rhombohedral AuF2H2Sc (space group R3m, rhombohedral), under 3 GPa | PBE+D3(BJ) | change in volume -7.361 %
NaLiCl2 (space group Amm2) | GGA-PBEsol (remark: doubtful) | hole mass (harmonic mean over directions) 1.484 m_e
rhombohedral Ga4InP5 (space group R3m, rhombohedral), under 1.5 GPa | GGA-PBEsol | change in volume -1.788 %
monoclinic GeSe2Sn (space group Pm, monoclinic) | GGA-PBEsol | volume 24.8 Å³ per atom
hexagonal CoCu (space group P-6m2, hexagonal) | EAM (force field) | bulk modulus 141 GPa
trigonal BiCaMn2Sb (space group P3m1, trigonal), uniaxial strain ε = +0.8% along [11-20] | GGA-PBEsol (remark: doubtful) | density of states within about 0.2 eV of the Fermi level 0.316 states/eV per atom
hexagonal GeLa2 (space group P63/mmc, hexagonal) | PET-OMat-S (machine-learned potential) | energy of formation -0.58 eV per atom
In3AlO6 (space group R3), -0.8% uniaxial strain along [0001] | GGA-PBE | volume 11.9 Å³ per atom
cubic Fe16Si7V6 (space group Fm-3m, cubic) | GGA-PBE | largest spin moment on one atom 1.390 μB
platinum ditelluride (PtTe2), 2D sheet | DFT-LDA | theoretical smallest direct gap 1.074 eV
orthorhombic Bi4CdGa4Pt (space group C222, orthorhombic), under 4.5 GPa | GGA-PBEsol | lattice constant b 11.55 Å | density 10.24 g/cm³ | mean distance to the nearest neighbour 2.755 Å | mean distance from the Pt site to its 8 nearest neighbours 2.753 Å
Cu2Se (space group Pn-3m) | DFT-LDA | density 5.181 g/cm³ | mean distance to the nearest neighbour 2.205 Å | lattice constant a 5.093 Å | mean distance from the Se site to its 4 nearest neighbours 2.205 Å [expt.: Cu2Se (cubic, Fm-3m): density 6.71 g/cm³]